Si_Zn-H complex near the a-Al₂O₃/a-InGaZn₄O₇ interface, 2.6 Å from interface 1 on the amorphous InGaZn₄O₇ side
functional: TASK
remark: one site in one model; one charge is only metastable; the glass itself may hold the carrier; includes a wider rearrangement of the stack; the same calculation in HSE06 missed its lab check
thermodynamic transition level ε(+3/+2) relative to the valence band maximum of amorphous InGaZn₄O₇: 3.10 eV